First-principles data

Compound, System, Method, Remark, Result
Si(CH3)3* dissociation into Si(CH3)2* and CH3* on Ir(111), -, r2SCAN+rVV10//rev-vdW-DF2, the same calculation in rev-vdW-DF2 missed its lab check, activation barrier relative to the adsorbed reactant 0.20 eV
surface step SiIOH(ads) → SiOH(ads) + I(ads) on CsCl-structured RuSi(110) with mixed Ru/Si termination, -, rev-vdW-DF2, this method missed its lab check, activation barrier relative to the adsorbed reactant 0.07 eV
reaction MoO2(acac)2* → MoO(acac)2* + O* on Mo(110) precovered with 9.1 H per nm², "1.75 nm² cell, acac: acetylacetonate", RPBE//rev-vdW-DF2, "the barrier may be too high, as the path starts above the reactants' lowest state; only an estimate, as no saddle converged", activation barrier relative to the adsorbed reactant 0.81 eV; transition-state energy referenced to the vapour-phase reactant -1.41 eV
elementary step SiClI3* + * → SiClI2* + I* on C54-TiSi2(111) with Si termination, -, r2SCAN+rVV10//rev-vdW-DF2, the same calculation in rev-vdW-DF2 missed its lab check, activation barrier relative to the adsorbed reactant 0.25 eV; transition-state energy referenced to the vapour-phase reactant -0.43 eV
RuO3* → RuO2* + O* on Ru(0001) precovered with 9.8 O/nm², surface cell area 1.02 nm², RPBE//rev-vdW-DF2, -, "activation barrier relative to the adsorbed reactant 0.38 eV; Ea,rev (from separately adsorbed products) 0.84 eV; ΔΔE_TS (covered − clean, each vs. gas phase) 1.82 eV"
the reaction Sc(CH3)Cp2* → ScCp2* + CH3* on Al/Sc-terminated Al3Sc(111), -, rev-vdW-DF2, "this method missed its lab check; the barrier may be far too high, as the path may not begin at the reactant's lowest pose; the saddle is mainly another motion than the bond's breaking", activation barrier relative to the adsorbed reactant 0.76 eV
cyclo[CCH(O)CH2CH2CCHCH2CH]* → cyclo[CCH(O)CH2CH2CCHCHCH]* + H* on Rh(111), -, rev-vdW-DF2, this method missed its lab check, activation barrier relative to the adsorbed reactant 0.54 eV
surface reaction CH3CNCH3* → CH3NCCH2* + H* on the Si-terminated IrSi(011) surface (axes b < a < c), -, r2SCAN+rVV10//rev-vdW-DF2, the same calculation in rev-vdW-DF2 missed its lab check, activation barrier relative to the adsorbed reactant 1.10 eV
the reaction Rh(Me-amd)(CO)2* → Rh(Me-amd)(CO)* + CO* on Si-terminated MnP-type RhSi(011) (axes b < a < c), "Me-amd: N,N'-dimethylacetamidinate", rev-vdW-DF2, this method missed its lab check; the saddle has no imaginary mode on a rigid slab, activation barrier relative to the adsorbed reactant 0.77 eV; transition-state energy referenced to the vapour-phase reactant -2.85 eV
reaction AlH(Me-amd)* → Al(Me-amd)* + H* on Al/Co-terminated CoAl(110), "Me-amd: N,N'-dimethylacetamidinate", rev-vdW-DF2, this method missed its lab check, activation barrier relative to the adsorbed reactant 0.05 eV
surface reaction Mo(NH3)(PF3)(ads) → Mo(NH2)(PF3)(ads) + H(ads) on the Mo/N-terminated (001) plane of β-Mo2N, -, rev-vdW-DF2, this method missed its lab check, activation barrier relative to the adsorbed reactant 0.71 eV
SiClN(CH3)2* → SiN(CH3)2* + Cl* on the Si-terminated Mo5Si3(110) surface, -, optB88-vdW//rev-vdW-DF2, the same calculation in rev-vdW-DF2 missed its lab check, activation barrier relative to the adsorbed reactant 0.53 eV
splitting of surface-bound HBr into adsorbed bromine and hydrogen atoms on Si-terminated tetragonal MoSi2(112), -, rev-vdW-DF2, this method missed its lab check, activation barrier relative to the adsorbed reactant 0.05 eV; transition-state energy referenced to the vapour-phase reactant -0.26 eV
bond cleavage in Ta(NH)I4* yielding TaNI4* + H* on ε-TaN(10-11) terminated by N atoms, -, rev-vdW-DF2, "this method missed its lab check; only an estimate, as no saddle converged; further bonds break past the saddle", activation barrier relative to the adsorbed reactant 0.72 eV
reaction Pt(MeCp)(CH3)* → Pt(MeCp)* + CH3* on Si-terminated PtSi(011) (axes b < a < c), -, rev-vdW-DF2, this method missed its lab check, activation barrier relative to the adsorbed reactant 0.19 eV
reaction AlH2(N(CH3)3)* → AlH2* + N(CH3)3* on Al-terminated γ-TiAl(110), -, RPBE//rev-vdW-DF2, -, activation barrier relative to the adsorbed reactant 0.47 eV
SiH3N(CH3)2* → SiH2N(CH3)2* + H* on the Si-terminated NiSi2(111) surface, -, rev-vdW-DF2, this method missed its lab check, activation barrier relative to the adsorbed reactant 0.28 eV; transition-state energy referenced to the vapour-phase reactant -0.65 eV
CH3C(O)CHCC* → CH2C(O)CHCC* + H* on the Si-terminated CoSi2(111) surface, -, rev-vdW-DF2, this method missed its lab check; the surface itself rearranges, activation barrier relative to the adsorbed reactant 1.33 eV
Al(CH2CHCH2)(C2H5)2(ads) → Al(C2H5)2(ads) + CH2CHCH2(ads) on mixed-terminated (Al/Ir) IrAl(110), -, optB88-vdW//rev-vdW-DF2, the same calculation in rev-vdW-DF2 missed its lab check, activation barrier relative to the adsorbed reactant 0.44 eV; transition-state energy referenced to the vapour-phase reactant -2.33 eV
the reaction Ru(Me-amd)(CO)* → Ru(CO)* + Me-amd* on Al-terminated RuAl(100), "Me-amd: N,N'-dimethylacetamidinate", rev-vdW-DF2, this method missed its lab check, activation barrier relative to the adsorbed reactant 0.80 eV
PH(a) → H(a) + P(a) dissociation step on the Al-terminated (001) facet of θ-CuAl2, -, rev-vdW-DF2, this method missed its lab check, activation barrier relative to the adsorbed reactant 0.33 eV
rearrangement of Ti(NH3)Cl2* into Ti(HCl)(NH2)Cl* on the N/Ti termination of TiN(100), -, optB88-vdW//rev-vdW-DF2, the same calculation in rev-vdW-DF2 missed its lab check, activation barrier relative to the adsorbed reactant 1.65 eV
AlH3(N(CH3)3)(ads) → AlH2(N(CH3)3)(ads) + H(ads) on NiAl(110) (Al/Ni-terminated), -, RPBE//rev-vdW-DF2, -, activation barrier relative to the adsorbed reactant 0.10 eV; transition-state energy referenced to the vapour-phase reactant -0.95 eV
the reaction CH3N(CH2)CHCN(CH2)CH3* → CH3N(CH2)CCHN(CH2)CH2* + H* on Ni-terminated δ-Ni2Si(100) (axes b < a < c), -, rev-vdW-DF2, "this method missed its lab check; the barrier may be too low, as DFT didn't follow the whole path", activation barrier relative to the adsorbed reactant 0.99 eV